At the HSE12s level, a Nb-on-Ta substitution (8-fold site) in MoTa (I4/mmm) (1 in 16) shows a density of states within about 0.4 eV of the Fermi level of 0.560 states/eV per atom.
At the mBEEF level, Al5RhY (P4/mmm) (remark: doubtful) shows a density of states within about 0.4 eV of the Fermi level of 0.240 states/eV per atom.
According to GAM, a P-on-Se substitution in Hf6PtSe2 (P31m) (1 in 12) has a density of states within about 0.4 eV of the Fermi level of 0.607 states/eV per atom.
At the r2SCAN+SOC level, Sb substituting for Si (site 4 of 4) in Hf2PdNiSi4 (Pm) (1 in 16) shows a density of states within about 0.4 eV of the Fermi level of 0.449 states/eV per atom.
According to vdW-DF-cx, an Ag-on-Ni substitution (site 3 of 3) in Ca2IrNi4Sb3 (C222) (1 in 12) has a density of states within about 0.4 eV of the Fermi level of 0.802 states/eV per atom.
At the HSE06 level, AuCu14Rh (Amm2) shows a density of states within about 0.4 eV of the Fermi level of 0.262 states/eV per atom.
At the r²SCAN level, an In-on-Si substitution in C3SiW4 (P6_3/mmc) (25% In) shows a density of states within about 0.4 eV of the Fermi level of 0.469 states/eV per atom.
According to WC, LaSiZn (I4_1md) has a density of states within about 0.4 eV of the Fermi level of 0.653 states/eV per atom.
According to r²SCAN, a Ni-on-Fe substitution (next to 8 Fe) in AlFe5 (C2/m) (1 in 20) has a density of states within about 0.4 eV of the Fermi level of 0.613 states/eV per atom, a spin polarisation near the Fermi level of -44.11 %, a net spin moment of the cell of 49.9 μB and a largest spin moment on one atom of 2.839 μB.
According to PBEsol, a Co-on-Pd substitution (next to 7 In, 6 Pd and 1 Zn) in In5Pd6Zn (C2/m) (1 in 12) has a density of states within about 0.4 eV of the Fermi level of 0.404 states/eV per atom, a spin polarisation near the Fermi level of -10.98 % and a largest spin moment on one atom of 0.907 μB.
According to HSE12, a neutral Al vacancy in RhCoZnAl (F-43m) (32-atom cell) has a density of states within about 0.4 eV of the Fermi level of 0.314 states/eV per atom, a spin polarisation near the Fermi level of -9.98 %, a net spin moment of the cell of 11.83 μB and a largest spin moment on one atom of 2.178 μB.
At the HSE06 level, a Hf-on-Zr substitution in Rh2ScZr (Fm-3m) (1 in 8) shows a density of states within about 0.4 eV of the Fermi level of 0.613 states/eV per atom.
According to r²SCAN, neutral antisite Pt on the Pd sublattice in AlPdPt (Pnma) (24-atom cell) has a density of states within about 0.4 eV of the Fermi level of 0.323 states/eV per atom.
At the PBEsol level, an In-on-Si substitution (next to 6 Pd and 3 Sc) in HfPd4ScSi2 (Amm2) (1 in 8) shows a density of states within about 0.4 eV of the Fermi level of 0.460 states/eV per atom.
At the r2SCAN+SOC level, an Au-on-Cu substitution (site 1 of 8) in Al3Cu8Ru (P3m1) (12.5% Au) shows a density of states within about 0.4 eV of the Fermi level of 0.382 states/eV per atom.
At the PBEsol level, an In-on-Sn substitution in AuSb2Sn (I-42d) (1 in 8) shows a density of states within about 0.4 eV of the Fermi level of 0.454 states/eV per atom.
According to rev-vdW-DF2, AuPd5 (C2/m) has a density of states within about 0.4 eV of the Fermi level of 1.587 states/eV per atom.
At the PBEsol level, an Ag-on-Ir substitution in Cr4IrMo (F-43m) (1 in 4) shows a density of states within about 0.4 eV of the Fermi level of 0.936 states/eV per atom.
According to r²SCAN, a neutral Zr interstitial in S3Zr2 (P-31c) (40-atom cell) has a density of states within about 0.4 eV of the Fermi level of 0.513 states/eV per atom.
At the r²SCAN level, Ni2PtAuBi6 (Pm) shows a density of states within about 0.4 eV of the Fermi level of 0.442 states/eV per atom and an energy of mixing from NiAuBi3 and NiPtBi3 in the P21/m structure of -1.877 meV/atom.
At the rev-vdW-DF2 level, V substituting for Hf in HfTiMoSi6 (P2) (1 in 4) shows a density of states within about 0.4 eV of the Fermi level of 0.306 states/eV per atom.
At the HSE06 level, a Cu-on-Zn substitution (14-fold site) in Ir4SiZn3 (I4/mmm) (1 in 12) shows a density of states within about 0.4 eV of the Fermi level of 0.229 states/eV per atom.
According to PBEsol, neutral antisite Pd on the Sc sublattice (4-fold site) in PdSc6Si2 (P31m) (27-atom cell) has a density of states within about 0.4 eV of the Fermi level of 1.121 states/eV per atom.
According to r2SCAN+SOC, a neutral Rh vacancy in La2Rh3Au (R-3m) (24-atom cell) has a density of states within about 0.4 eV of the Fermi level of 0.627 states/eV per atom.